DFT results

formula & system & functional & remark & result \\
\hline
dried non-crystalline SiO2 featuring exposed, strained Si sites and free OH groups at an areal density of 1.4 nm⁻² & Mo(CO)6 adsorbed, 1.45 nm² surface unit cell & r2SCAN+rVV10 & one patch of a glass that a learned potential made; the slab has a lower form & minimum O(molecule)–Si(surface) distance 3.15 Å; net Bader charge of the adsorbed molecule -0.02 e \\
a-Si3N4 surface bearing 4.3 NH2 groups and 4.3 NH groups per nm² & Mo(CO)6 adsorbed on a full inhibitor layer of CF3COOH (bound by CF3COOH + NH2* → C2O2F3* + NH3; 3.4 per nm²), less one molecule per cell,, 1.16 nm² surface unit cell & r2SCAN+rVV10 & one patch of a glass that a learned potential made; the slab has a lower form & minimum O(molecule)–Si(surface) distance 3.27 Å; vertical position of the precursor's Mo atom relative to the topmost non-hydrogen atom of the unperturbed layer, positive above -0.2 Å; net Bader charge of the adsorbed molecule 0.00 e \\